DFT results

The reaction O-H* + O-WF5* → (O)2WF4* + HF (later ligand exchange; following O-H* + WF6 → O-WF5* + HF; the grafted W is bonded to one O of the surface) on amorphous SiO2 with 4.1 OH per nm² (1.45 nm² cell) was studied in RPBE//r2SCAN+rVV10 (remark: r2SCAN+rVV10 missed its lab check on barriers; one patch of a glass that a learned potential made), where its barrier height equals 1.49 eV and its backward barrier from the adsorbed products equals 0.81 eV.
Within HSE06-D3(BJ)//r2SCAN+rVV10, the reaction O-H* + O-Si(SiCl3)Cl2* → (O)2Si(SiCl3)Cl* + HCl (later ligand exchange; following O-H* + Si2Cl6 → O-Si(SiCl3)Cl2* + HCl; the grafted Si is bonded to one O of the surface; SiCl3 = trichlorosilyl) on Si(100) (2×1) dimer surface, one OH and one H per dimer, OH on the same-side atom of successive dimers (1.18 nm² simulation cell) (remark: r2SCAN+rVV10 missed its lab check on barriers; may be largely strain) is found to have a barrier height of 1.16 eV and a backward barrier from the adsorbed products of 0.32 eV.
The reaction SiH3CH3(g) → SiH2CH3* + H* (dissociative adsorption) at the two atoms of one dimer (bare Ge and bare Ge) on clean Si(001)-(2×1) capped with a single atomic layer of Ge (2.36 nm² simulation cell) was studied in HSE06-D3(BJ)//r2SCAN+rVV10 (remark: r2SCAN+rVV10 missed its lab check on barriers), where its activation barrier relative to the adsorbed state equals 0.69 eV, its ETS − E(separated reactants) equals 0.06 eV, its Ea,rev equals 1.83 eV and its energetic span δE, max(Ej − Ei) with state j after state i equals 0.69 eV.
Within r2SCAN+rVV10, the reaction O-H* + Ru(EtCp)(dmpd) → O-Ru(EtCp)* + Hdmpd (Ru(EtCp)(dmpd) = (2,4-dimethylpentadienyl)(ethylcyclopentadienyl)ruthenium) on non-crystalline Al2O3 with 7.2 surface OH groups per square nanometer (1.11 nm² periodic slab model) (remark: this method missed its lab check on barriers; crowded by its periodic images; one patch of a glass that a learned potential made; the slab has a lower form) is found to have an activation energy from the adsorbed state of 1.27 eV and an energy of the transition state with respect to the separated reactants of 0.03 eV.
Within rev-vdW-DF2//r2SCAN+rVV10, the reaction Hhfac → hfac* + H* (by O-H scission; Hhfac = hexafluoroacetylacetone (enol)) on bare W(110) (1.13 nm² cell) (remark: r2SCAN+rVV10 missed its lab check on barriers) is found to have an activation energy from the adsorbed state of 0.89 eV and an energy of the transition state with respect to the separated reactants of -2.30 eV.
The reaction Hf(NEtMe)4 → Hf(NEtMe)3* + NEtMe* (dissociative adsorption) on bare β-Si3N4(0001) (1.50 nm² cell) was studied in RPBE//r2SCAN+rVV10 (remark: r2SCAN+rVV10 missed its lab check on barriers), where its activation barrier relative to the adsorbed state equals 1.14 eV and its ETS − E(separated reactants) equals -0.94 eV.
Within r2SCAN+rVV10, the reaction O-H* + HfCpCl3 → O-HfCl3* + CpH (HfCpCl3 = trichloro(cyclopentadienyl)hafnium) on non-crystalline HfO2 with 6.7 surface OH groups per square nanometer (1.19 nm² periodic slab model) (remark: this method missed its lab check on barriers; one patch of a glass that a learned potential made) is found to have an activation energy from the adsorbed state of 1.17 eV and an energy of the transition state with respect to the separated reactants of -1.24 eV.
Within HSE06-D3(BJ)//r2SCAN+rVV10, the reaction C2H2(g) → C2H2* (addition to dangling bonds; one C atom bonds to the bare site) at a bare Si atom on otherwise H-covered 4H-SiC(11-20) (a neighbouring C bears H, 1.07 nm² cell) (remark: r2SCAN+rVV10 missed its lab check on barriers; the saddle covers only part of the step; the saddle may be that of another motion) is found to have an Ea from the start of the path of 0.06 eV and an ETS − E(separated reactants) of -0.16 eV.